Q: What does r²SCAN+rVV10 give for LaGa2P3 (P-1) (non-spin-polarized)?
A: The mass density is 4.78 g/cm³, the cohesive energy is 4.28 eV/atom and the DOS at EF is 0.158 per eV per atom.

Task: estimate the DFT (r2SCAN) result for Ba2Sr2MnFeTa2O12 (C2/m).
Answer: net magnetic moment μ 0.0 Bohr magnetons per atom

Task: estimate the r²SCAN+U result for Ni3IrO5 (P-1).
Answer: V/N 10 Å3/atom

Q: What does r²SCAN+rVV10 give for Al2SnAs2 (R-3m)?
A: The E_f is -0.1 eV/atom.

Q: What does DFT-PBEsol give for CoCuBe (P4/mmm)?
A: The mass density is 7.64 g/cm³, the formation energy with respect to competing phases is 162 meV per atom and the DOS at EF is 0.86 per eV per atom.

Q: What does r²SCAN+rVV10 give for Bi2ZnZrO6 (P21)?
A: The net magnetic moment μ is 0.0 Bohr magnetons per atom.

Q: What does r²SCAN+rVV10 give for Ag2TiSnO6 (P2/m)?
A: The E_f is -1.6 eV/atom.

Task: estimate the r²SCAN+rVV10 result for CoS (F-43m).
Answer: computed E_gap 0.7 eV

Task: estimate the DFT (r2SCAN) result for MgAl2O4 (Cmmm).
Answer: bulk modulus B0 154 GPa
Experimentally, MgAl2O4 (spinel, Fd-3m) has a bulk modulus of 202 GPa.

Q: What does r²SCAN+rVV10 give for BiMoO3 (P-1)?
A: The V/N is 15 Å3/atom.

Q: What does DFT (r2SCAN) give for Zn3InGaN4 (P1)?
A: The net magnetic moment μ is 0.0 Bohr magnetons per atom.

Task: estimate the DFT (r2SCAN) result for the (211) face of Ir2FeGa (Fm-3m).
Answer: workfunction 4.6 eV